Q: What does DFT-r2SCAN give for AgIrO3 (space group P-1)?
A: The largest atom-resolved magnetic moment is 0.57 μ_B, the saturation magnetization is 0.00 T, the magnitude of the spin polarization at the Fermi level is 0.00 % and the energy of the lowest non-ferromagnetic order relative to the ferromagnetic state is -14 meV per magnetic atom.

Q: What does DFT-r2SCAN give for C15 ZrCo2 (space group #227)?
A: The largest atom-resolved magnetic moment is 1.39 μ_B, the saturation magnetization is 0.56 T, the magnitude of the spin polarization at the Fermi level is 33 % and the energy of the lowest non-ferromagnetic order relative to the ferromagnetic state is 47 meV per magnetic atom.

Q: What does DFT-r2SCAN give for Hf4SeS (space group #99) (remark: the magnetic order is undecided)?
A: The largest atom-resolved magnetic moment is 0.17 μ_B, the saturation magnetization is 0.00 T, the magnitude of the spin polarization at the Fermi level is 0.00 % and the energy of the lowest non-ferromagnetic order relative to the ferromagnetic state is -1 meV per magnetic atom.

Q: What does DFT-r2SCAN give for Mn4MoN5 (space group #160)?
A: The largest atom-resolved magnetic moment is 3.63 μ_B, the saturation magnetization is 0.00 T, the magnitude of the spin polarization at the Fermi level is 0.00 % and the energy of the lowest non-ferromagnetic order relative to the ferromagnetic state is -145 meV per magnetic atom.